First-principles data

Within SOGGA, SrNb2O6 [C2/m] is found to have an energy of formation of -2.89 eV/atom.
Pd2Ni2GeSi [P4mm] was studied in PBEsol, where its energy of formation equals -0.62 eV/atom.
Ga2Al2P3N [R3m] was studied in SCAN (remark: doubtful: it includes the strain energy of another functional's geometry), where its energy of formation equals -0.53 eV/atom.
Within PBEsol+D3, CsRb2As [Fm-3m] is found to have an energy of formation of -0.49 eV/atom.
Within r²SCAN+SOC, Hf2TiV3In2C2 [Fmmm] is found to have an energy of formation of -0.42 eV/atom.
Within PBEsol, Sr3InO [Pm-3m] is found to have an energy of formation of -1.34 eV/atom.
Nb2Pt [I4/mcm] was studied in r²SCAN+rVV10, where its energy of formation equals -0.44 eV/atom.
Within PBEsol, Li2TlBiBr6 [R-3] is found to have an energy of formation of -1.21 eV/atom.
Ag3NbSeTe3 [R3m] was studied in PET-OMat-S (machine-learned potential), where its energy of formation equals -0.20 eV/atom.
Within HSE06, Ta2NbC2Si [I4mm] is found to have an energy of formation of -0.42 eV/atom.
Within PBEsol, ZrPt8 [I4/mmm] is found to have an energy of formation of -0.51 eV/atom.
Experiment gives CdSnAs2 (I-42d) a formation enthalpy of -60.7 kJ/mol. chalcopyrite CdSnAs2 was studied in PET-OMAD-S (machine-learned potential), where its energy of formation equals -0.09 eV/atom.
Au2ZnSiTe4 [I-4] was studied in PBEsol+D3(BJ), where its energy of formation equals -0.01 eV/atom.
Within r²SCAN+rVV10, Hf2SnPtSe8 [P3m1] is found to have an energy of formation of -0.99 eV/atom.
Within RPA@r²SCAN, Ta2Sn [I4/mmm] is found to have an energy of formation of -0.10 eV/atom.
LaAgZn2 [Fm-3m] was studied in PBEsol, where its energy of formation equals -0.25 eV/atom.